formula & space group & case & functional & theoretical smallest direct gap [eV] \\
\hline
F2HNa3 & Immm & ε_[001] = +1.6%, uniaxial & GW (G0W0@r²SCAN) & 9.230 \\
SrVAsO6 & P312 & - & DD-RSH-CAM & 4.689 \\